First-principles data

formula	space group	case	functional	result
tetragonal FeMnS$_2$	No. 115	two-dimensional crystal, 1 layer	PBEsol+DMFT	largest lasting magnetic moment of any d shell in the paramagnetic regime 2.622 μ_B; largest instantaneous d-shell magnetic moment 3.122 μ_B
monoclinic NbO$_4$V	No. 15	-	PBEsol+DMFT	largest lasting magnetic moment of any d shell in the paramagnetic regime 1.928 μ_B; largest instantaneous d-shell magnetic moment 2.149 μ_B
Ni3Cu3Al2	P3m1	Pd substituting for Ni (next to 12 Ni), 16.7% Pd	PBEsol+DMFT	largest lasting magnetic moment of any d shell in the paramagnetic regime 0.403 μ_B; largest instantaneous d-shell magnetic moment 1.026 μ_B
cubic AlCoFeNi	No. 216	-	PBEsol+DMFT	largest lasting magnetic moment of any d shell in the paramagnetic regime 2.503 μ_B; largest instantaneous d-shell magnetic moment 2.718 μ_B
TiW2AgAl5	Fmm2	-	PBEsol+DMFT	largest lasting magnetic moment of any d shell in the paramagnetic regime 0.234 μ_B; largest instantaneous d-shell magnetic moment 1.646 μ_B; m*/m$_{band}$ 1.063
orthorhombic CHfTi$_2$	No. 65	-	PBEsol+DMFT	largest lasting magnetic moment of any d shell in the paramagnetic regime 0.124 μ_B; largest instantaneous d-shell magnetic moment 1.589 μ_B; m*/m$_{band}$ 1.122
(010)-oriented orthorhombic Co$_6$Ga$_5$Hf surface	No. 65	12.2 Å film	PBEsol+DMFT	largest lasting magnetic moment of any d shell in the paramagnetic regime 0.643 μ_B; largest instantaneous d-shell magnetic moment 1.532 μ_B; m*/m$_{band}$ 1.819
Ti2HgCl4	P-1	Br substituting for Cl (site 2 of 2), 1 in 16	PBEsol+DMFT	largest lasting magnetic moment of any d shell in the paramagnetic regime 0.228 μ_B; largest instantaneous d-shell magnetic moment 1.579 μ_B
monoclinic Al$_2$Ti	No. 10	-	PBEsol+DMFT	largest lasting magnetic moment of any d shell in the paramagnetic regime 0.113 μ_B; largest instantaneous d-shell magnetic moment 1.649 μ_B; m*/m$_{band}$ 1.152
hexagonal As$_3$BaMn$_3$	No. 176	-	PBEsol+DMFT	largest lasting magnetic moment of any d shell in the paramagnetic regime 0.747 μ_B; largest instantaneous d-shell magnetic moment 2.121 μ_B; m*/m$_{band}$ 1.859
B2 NiMn	Pm-3m	As substituting for Ni, 1 in 16	PBEsol+DMFT	largest lasting magnetic moment of any d shell in the paramagnetic regime 3.509 μ_B; largest instantaneous d-shell magnetic moment 3.666 μ_B
cubic Co$_7$Fe	No. 225	ruthenium dopant on an iron site, 1 in 4	PBEsol+DMFT	largest lasting magnetic moment of any d shell in the paramagnetic regime 1.815 μ_B; largest instantaneous d-shell magnetic moment 2.379 μ_B